First-principles data

Crystal & Case & Theory & Remark & Energy of the segregated solute minus that at its most stable site in bulk Rh [eV] \\
\hline
molybdenum grain boundary diffusion in fcc rhodium at the Σ9 (221)[1$\bar{1}$0] symmetric tilt GB & - & GGA-PBEsol & the same calculation in r2SCAN missed its lab check & -0.17 \\
S diffusion along the coincidence interface of Rh(111) with TiN(001) & matched at 16:11 surface cells, rotated by 4.3°, TiN strained by 2.4% and -0.8% & r²SCAN & this method missed its lab check; an idealized interface & -1.19 \\